DFT results

W–O bond cleavage in WO2(OH)-OWO2OH (a cluster model of WO3) by NH3 in aqueous solution, 3 further explicit waters, etchant at 1 mol/L, a path on which the metal first binds the new group by ωB97M-V/SMD//B3LYP-D4 (remark: this method missed its lab check; the change with temperature is unreliable; the metal has fewer neighbors than in many solids, so may react far more easily than its film; the metal may hold too few waters; ωB97M-V's barriers on metals are below measured ones; forms with a further bridge, which can be much lower, were left out) -> Gibbs free energy of activation ΔG‡ at 80 °C for the greatest climb from the reactants or any previously reached minimum 69.3 kJ mol⁻¹, per-bond log10 TST rate (rate in s⁻¹) for 1 M etchant at T = 80 °C 2.6
the aqueous equilibrium [Ni(NH2OH)(H2O)5]²⁺ ⇌ [Ni(NH2O)(H2O)5]⁺ + H⁺, ligand, in any protonation state: hydroxylamine by PBE0-D3(BJ)/SMD//B3LYP-D4 with no outer waters and a literature proton hydration energy (remark: the same calculation in ωB97M-V/SMD missed its lab check; the method's mean absolute error on like measurements is 4.1 log units) -> negative base-10 logarithm of the acid dissociation constant at 25 °C 11.6
BN (F-43m), Ti on B's site, charge +1, no free-carrier scattering, 1e20 defects/cm³ by HSE06 (partly with r²SCAN force constants) + T-matrix and Boltzmann transport (remark: the same calculation in r2SCAN missed its lab check on dopants that give free carriers; the defect's scattering is probably a little low; from a small supercell, whose images affect the defect strongly) -> κL (300 K, defect IFC perturbation only) 381 W/m-K
bare amorphous Al2O3, bis(ethylcyclopentadienyl)ruthenium adsorbed, 1.11 nm² cell, gas at 10 Pa by transition-state theory on rev-vdW-DF2//r²SCAN+rVV10 (remark: this method missed its lab check on desorption; includes a rearrangement of the surface; one patch of a glass that a learned potential made) -> log10(θ) at adsorption-desorption equilibrium for the intact molecule, 250 °C, reactions ignored -0.7
otherwise clean Si0.75Ge0.25(001)-2×1, reaction Cl* + H* → HCl(g) (recombinative desorption) at neighbouring atoms of two dimers in one row (Si-Cl and Si-H), 2.41 nm² cell by HSE06-D3(BJ)//r²SCAN+rVV10 (remark: not checked against measurements; one random arrangement of the alloy) -> energy of reaction to the separated products 2.56 eV
a-InZnO (In:Zn = 2:1), Zn atom (bonded to 5 O; 3.26 Å from the defect) at an O vacancy holding two H (charge +2; as one H on metal and a hydroxyl; the missing O was bonded to 2 In and 2 Zn; nearest metals In at 2.0 Å, Zn at 2.1 Å, In at 2.7 Å, Zn at 3.3 Å and Zn at 3.4 Å) by r2SCAN meta-GGA (remark: not checked against measurements; a learned potential made the glass; without the cell's charged background, about 0.2 eV higher per unit of positive charge; with the core hole its sign may differ) -> Zn 1s XPS binding energy shift (initial-state approximation) referenced to the mean of all Zn sites in the defect-free film -0.30 eV, initial-state Zn 1s core-level binding energy shift relative to the same atom in the defect-free structure 0.17 eV
TaN(001)/a-HfO2/TaN(001) (+4.8 O/nm²), added O atom (bonded to 1 Ta at 1.99 Å and 2 Hf at 2.03 to 2.17 Å; 2.2 Å into the amorphous HfO2 from the electrode's outer plane) at interstitial O (2.2 Å into the amorphous HfO2 from the electrode's outer plane) in a stack by r²SCAN ΔSCF (remark: atoms' shifts narrowly missed their lab check; one small model of the interface; the stack has a lower, rebuilt form; the oxide's binding energies are probably too high) -> binding energy of the oxygen 1s core level from the Fermi energy, calibrated using one experimental line 530.32 eV
Ca-Hf co-doped wurtzite AlN with 4.17% Ca and 4.17% Hf on the cation sites, stress-free, one quasi-random Al44Ca2Hf2N48 cell by r²SCAN+rVV10 -> theoretical density 3.686 g/cm3, effective polar phonon frequency (⊥ c) 651 cm⁻¹, effective polar phonon frequency along c 576 cm⁻¹